First-principles data

Be4TiN4 in P2/c | r2SCAN | volume: 8 Å^3/atom
W2Re5CN2 in P-6m2 | r2SCAN | magnetic moment: 0.0 μB per atom
zinc indium sulfide in P21/m | r2SCAN+rVV10 | magnetic moment: 0.0 μB per atom
SrCa2PSI in P3m1, (11-20) surface | r2SCAN | surface energy: 0.7 J/m^2
SrBe2As2 in I4/mmm | HSE06 | calculated min. direct gap: 1.40 eV | calculated fundamental gap including spin–orbit effects: 1.14 eV
Ni2W(CN)8 in I4/mcm | r2SCAN | volume: 20 Å^3/atom
KPtGa6 in P4/mmm, (111) surface | PBEsol | WF: 3.2 eV
Sr2Pt(OH)2S2 in C2/m | HSE06 | magnetic moment: 0.0 μB per atom
In3TaO7 in C2221 | HSE06 | volume: 12 Å^3/atom
AuBeAl in F-43m | r2SCAN | magnetic moment: 0.0 μB per atom
MgBeF4 in Cmcm | r2SCAN+rVV10 | ρ_calc: 2.92 g/cm³ | energy above the lowest-energy combination of other phases: 33 meV/atom | cohesive energy per atom: 5.21 eV atom⁻¹
AgCuGaBS4 in I-4 | r2SCAN+rVV10 | bulk elastic modulus: 95 GPa